Computed values

Crystal  Symmetry  System  Functional  Remark  ΔEf [eV]
Ga2Al2N3P  P3m1, trigonal  neutral Li_i defect, 32-atom cell, chemical potentials of the pure elements  PBE+D3(BJ)  doubtful: it includes the strain energy of another functional's geometry  1.28
boron nitride (BN)  Cmc21, orthorhombic  neutral B_N defect, -3% biaxial (10-10) strain, 32-atom supercell, N-rich conditions  PET-OMat-S (machine-learned potential)  -  10.50
Pt2GeSi  P4mm  neutral Ge-on-Pt antisite (next to 4 Ge and 2 Si), 32-atom cell, from the pure elements  RPBE  doubtful: it includes the strain energy of another functional's geometry  3.88
scheelite hafnium germanate  -  neutral Hf_Ge defect, 24-atom cell, chemical potentials of the pure elements  r2SCAN meta-GGA  doubtful: it includes the strain energy of another functional's geometry  -5.62
magnesium antimonate (MgSb2O6)  P42/mnm, tetragonal  neutral Sb_Mg defect, 36-atom cell, chemical potentials of the pure elements  r2SCAN meta-GGA  -  7.73
TaWS3Se  P3m1, trigonal  neutral Vac_Se defect, 24-atom cell, chemical potentials of the pure elements  PBE+D3(BJ)  -  3.23
HfSn2S5Se  P3m1, trigonal  neutral Hf_i defect, 36-atom cell, chemical potentials of the pure elements  vdW-DF-cx  doubtful: it includes the strain energy of another functional's geometry  -2.27
AgInCr2O8  I-4, tetragonal  neutral H_i defect, 24-atom cell, chemical potentials of the pure elements  DFT (PBE)  doubtful  -0.54